Simulation summary

r²SCAN+rVV10 run on tetragonal V₄SiSb₂ (#140) finished: density ρ = 6.76 g/cm³, cohesive energy per atom = 4.72 eV per atom, total density of states (TDOS) at E_F = 0.63 per eV per atom
r2SCAN run on orthorhombic Ta₄NiH₅ (#44) finished: density ρ = 13.62 g/cm³, energy relative to competing phases = 112 meV per atom, cohesive energy per atom = 4.91 eV per atom, total density of states (TDOS) at E_F = 0.30 per eV per atom
r²SCAN+rVV10 run on monoclinic CsAlS₂ (#15) finished: density ρ = 3.09 g/cm³, energy relative to competing phases = -75 meV per atom, cohesive energy per atom = 4.23 eV per atom
r2SCAN run on hexagonal ZrRhGe (#189) finished: density ρ = 8.88 g/cm³, energy relative to competing phases = 18 meV per atom, cohesive energy per atom = 5.99 eV per atom, total density of states (TDOS) at E_F = 0.67 per eV per atom